Computed values

theta-aluminum(III) oxide, V(Al)–V(O), charge +1, spin 1, on the Al site with 4 O at a mean 1.77 Å and the O site with 3 Al at a mean 1.83 Å, about C1 symmetry, nucleus: Al with 6 O at 1.85 to 1.99 Å, 1.89 Å from the atom with the most spin, mean of 2 alike | DD-PBE0 on HSE06 geometries | ²⁷Al quadrupolar coupling constant 3.47 MHz | integrated spin magnetization in the atom's Voronoi volume -0.005 electrons
aluminium nitride (AlN), H(i)–N(i), charge +1, spin 1/2, about C1 symmetry, nucleus: Al with 4 N at 1.84 to 1.88 Å, 1.86 Å from the atom with the most spin | r²SCAN on HSE06 geometries | ²⁷Al quadrupolar coupling constant 7.46 MHz | integrated spin magnetization in the atom's Voronoi volume -0.003 electrons